Computed values

Task: estimate the HSE06, with the vacuum from r²SCAN+rVV10 result for the (10-1) surface plane of monoclinic Ba<sub>2</sub>ZnAsN (P2<sub>1</sub>/m, No. 11).
Answer: IP_HSE06 2.25 eV and electron affinity (EA) from the HSE06 hybrid functional 0.92 eV

Q: What does HSE06, as a correction to r²SCAN+rVV10 give for the (0001) surface plane of rhombohedral lead metagermanate (R-3, No. 148) (against: CdTe)?
A: The IP_HSE06 is 5.28 eV and the electron affinity (EA) from the HSE06 hybrid functional is 1.32 eV.

Task: estimate the HSE06, with the vacuum from r²SCAN+rVV10 result for the (100) surface plane of monoclinic BaCdI<sub>4</sub> (C2/c, No. 15).
Answer: IP_HSE06 6.69 eV and E<sub>vac</sub> − E<sub>CBM</sub> (HSE06, most stable face) 2.99 eV

Q: What does HSE06, with the vacuum from r²SCAN+rVV10 give for the (110) surface of Ba2ZnN2 (I4/mmm)?
A: The IP_HSE06 is 3.21 eV and the electron affinity (EA) from the HSE06 hybrid functional is 1.97 eV.

Q: What does HSE06, with the vacuum from r²SCAN+rVV10 give for the (001) surface plane of monoclinic uranyl metaborate (C2/c, No. 15)?
A: The IP_HSE06 is 9.31 eV and the E<sub>vac</sub> − E<sub>CBM</sub> (HSE06, most stable face) is 4.54 eV.

Task: estimate the HSE06, with the vacuum from r²SCAN+rVV10 result for the (010) surface plane of orthorhombic ThZrIr<sub>2</sub>Sb<sub>2</sub> (Pmn2<sub>1</sub>, No. 31).
Answer: IP_HSE06 3.60 eV and electron affinity (EA) from the HSE06 hybrid functional 1.99 eV

Task: estimate the HSE06, with the vacuum from r²SCAN+rVV10 result for the (10-14) surface plane of ilmenite magnesium metatitanate (against: Si).
Answer: IP_HSE06 8.42 eV and electron affinity (EA) from the HSE06 hybrid functional 3.10 eV

Task: estimate the HSE06, with the vacuum from r²SCAN+rVV10 result for the (11-20) surface plane of rhombohedral ordered Ga<sub>0.5</sub>Al<sub>1.5</sub>PSe (R3m, No. 160).
Answer: IP_HSE06 5.38 eV and electron affinity (EA) from the HSE06 hybrid functional 3.57 eV

Q: What does HSE06, with the vacuum from r²SCAN give for the (0001) surface plane of rhombohedral Cs<sub>2</sub>Ba<sub>2</sub>Mg<sub>3</sub>(CO<sub>3</sub>)<sub>6</sub> (R-3, No. 148)?
A: The IP_HSE06 is 3.39 eV and the electron affinity (EA) from the HSE06 hybrid functional is -1.37 eV.

Task: estimate the HSE06, with the vacuum from r²SCAN+rVV10 result for the (0001) surface plane of trigonal SnGeO<sub>3</sub> (P-31c, No. 163).
Answer: IP_HSE06 4.96 eV and E<sub>vac</sub> − E<sub>CBM</sub> (HSE06, most stable face) 2.46 eV

Q: What does HSE06, with the vacuum from r²SCAN+rVV10 give for the (001) surface plane of FeOCl-type zirconium nitride iodide?
A: The IP_HSE06 is 6.39 eV and the E<sub>vac</sub> − E<sub>CBM</sub> (HSE06, most stable face) is 4.23 eV.

Task: estimate the HSE06, with the vacuum from r²SCAN+rVV10 result for the (0001) surface plane of rhombohedral GaAlPSe (R3m, No. 160).
Answer: IP_HSE06 4.95 eV and electron affinity (EA) from the HSE06 hybrid functional 3.08 eV

Q: What does HSE06, with the vacuum from r²SCAN+rVV10 give for the (11-20) surface plane of rhombohedral ordered K<sub>0.5</sub>Li<sub>0.5</sub>NbO<sub>3</sub> (R3, No. 146)?
A: The IP_HSE06 is 7.40 eV and the E<sub>vac</sub> − E<sub>CBM</sub> (HSE06, most stable face) is 2.98 eV.

Q: What does HSE06, with the vacuum from r²SCAN+rVV10 give for the (100) surface plane of monoclinic ThTeI<sub>2</sub> (C2/m, No. 12)?
A: The IP_HSE06 is 5.62 eV and the E<sub>vac</sub> − E<sub>CBM</sub> (HSE06, most stable face) is 4.03 eV.

Task: estimate the HSE06, with the vacuum from r²SCAN+rVV10 result for the (010) surface plane of orthorhombic TlCuThSe<sub>3</sub> (Cmcm, No. 63).
Answer: IP_HSE06 4.86 eV and E<sub>vac</sub> − E<sub>CBM</sub> (HSE06, most stable face) 2.61 eV

Task: estimate the HSE06, with the vacuum from r²SCAN+rVV10 result for the (010) surface of AlSbO4 (Cmmm).
Answer: IP_HSE06 9.03 eV and E<sub>vac</sub> − E<sub>CBM</sub> (HSE06, most stable face) 5.56 eV

Task: estimate the HSE06, with the vacuum from r²SCAN+rVV10 result for the (0001) surface plane of trigonal NaBiTeO<sub>6</sub> (P312, No. 149).
Answer: IP_HSE06 7.83 eV and E<sub>vac</sub> − E<sub>CBM</sub> (HSE06, most stable face) 4.89 eV

Task: estimate the HSE06, with the vacuum from r²SCAN+rVV10 result for the (11-26) surface plane of rhombohedral Cu<sub>2</sub>ZrBr<sub>6</sub> (R-3, No. 148).
Answer: IP_HSE06 6.95 eV and electron affinity (EA) from the HSE06 hybrid functional 4.40 eV

Task: estimate the HSE06, with the vacuum from r²SCAN+rVV10 result for a (110) slab of US2O9 (P-1).
Answer: IP_HSE06 9.99 eV and E<sub>vac</sub> − E<sub>CBM</sub> (HSE06, most stable face) 5.25 eV

Q: What does HSE06, with the vacuum from r²SCAN+rVV10 give for the (010) surface plane of monoclinic HgS<sub>2</sub>O<sub>7</sub> (P2<sub>1</sub>/c, No. 14)?
A: The IP_HSE06 is 9.72 eV and the E<sub>vac</sub> − E<sub>CBM</sub> (HSE06, most stable face) is 5.17 eV.

Task: estimate the HSE06, with the vacuum from r²SCAN+rVV10 result for a (001) slab of RbInCl2F2 (P4/mmm).
Answer: IP_HSE06 8.13 eV and electron affinity (EA) from the HSE06 hybrid functional 3.24 eV

Q: What does HSE06, with the vacuum from r²SCAN+rVV10 give for the (11-1) surface of Li5TcO6 (C2/m)?
A: The IP_HSE06 is 7.10 eV and the E<sub>vac</sub> − E<sub>CBM</sub> (HSE06, most stable face) is 4.52 eV.

Q: What does HSE06, with the vacuum from r²SCAN+rVV10 give for the (100) surface plane of monoclinic ordered CuAlSe<sub>0.5</sub>S<sub>1.5</sub> (Pm, No. 6) (against: TiO2)?
A: The IP_HSE06 is 5.45 eV and the electron affinity (EA) from the HSE06 hybrid functional is 3.05 eV.

Q: What does HSE06, with the vacuum from r²SCAN give for the (11-20) surface of rhombohedral LaAlO3 (R-3c) (against: InP)?
A: The IP_HSE06 is 7.48 eV and the electron affinity (EA) from the HSE06 hybrid functional is 2.17 eV.

Task: estimate the HSE06, with the vacuum from r²SCAN+rVV10 result for the (100) surface plane of cubic ZrRhAs (F-43m, No. 216).
Answer: IP_HSE06 4.35 eV and electron affinity (EA) from the HSE06 hybrid functional 2.61 eV

Q: What does HSE06, with the vacuum from r²SCAN+rVV10 give for the (001) surface plane of triclinic CdAlBr<sub>3</sub>Cl (P-1, No. 2)?
A: The IP_HSE06 is 6.62 eV and the E<sub>vac</sub> − E<sub>CBM</sub> (HSE06, most stable face) is 3.04 eV.

Q: What does HSE06, with the vacuum from r²SCAN+rVV10 give for the (0001) surface plane of trigonal CuAlP<sub>2</sub>S<sub>6</sub> (P-3, No. 147)?
A: The IP_HSE06 is 6.98 eV and the E<sub>vac</sub> − E<sub>CBM</sub> (HSE06, most stable face) is 3.79 eV.

Task: estimate the HSE06, with the vacuum from r²SCAN result for the (10-1) surface plane of monoclinic ordered CuGa<sub>0.5</sub>Al<sub>0.5</sub>O<sub>2</sub> (C2/m, No. 12).
Answer: IP_HSE06 5.78 eV and electron affinity (EA) from the HSE06 hybrid functional 2.84 eV

Q: What does HSE06, with the vacuum from r²SCAN+rVV10 give for the (110) surface plane of cubic LiTl<sub>3</sub>Cl<sub>6</sub> (Fm-3m, No. 225)?
A: The IP_HSE06 is 8.33 eV and the electron affinity (EA) from the HSE06 hybrid functional is 5.37 eV.

Task: estimate the HSE06, with the vacuum from r²SCAN+rVV10 result for the (100) surface of InPS4 (I-4).
Answer: IP_HSE06 7.14 eV and electron affinity (EA) from the HSE06 hybrid functional 3.69 eV

Q: What does HSE06, with the vacuum from r²SCAN+rVV10 give for the (01-12) surface of InAlF6 (R-3) (against: InP)?
A: The IP_HSE06 is 12.41 eV and the electron affinity (EA) from the HSE06 hybrid functional is 4.66 eV.

Task: estimate the HSE06, with the vacuum from r²SCAN+rVV10 result for the (101) surface plane of orthorhombic CuAlTeSe (I2<sub>1</sub>2<sub>1</sub>2<sub>1</sub>, No. 24).
Answer: IP_HSE06 5.70 eV and electron affinity (EA) from the HSE06 hybrid functional 3.86 eV